First-principles data

formula & symmetry & method & result \\
\hline
tetragonal CaY$_2$AlN & P4/mmm & r2SCAN & real part of the dielectric function at 633 nm 11; dielectric loss factor ε″ at 633 nm wavelength 15 \\
cubic YAu$_5$ & F-43m & r2SCAN & Y 4d PDOS per atom integrated over occupied states 2.1; centroid of the occupied Y 4d PDOS (E$_F$ = 0) -3.26 eV; Au 5d PDOS per atom integrated over occupied states 9.7; centroid of the occupied Au 5d PDOS (E$_F$ = 0) -4.75 eV \\
C20H30F6FeP & C2/m & r2SCAN+rVV10 & E(VB) − E(VB−1) in the spin channel of the valence-band maximum 0.50 eV; separation of the valence-band edges of the two spin channels 0.47 eV \\
Sc4RhIr2 & R-3m & r2SCAN & atomic volume 18.6 Å³/atom \\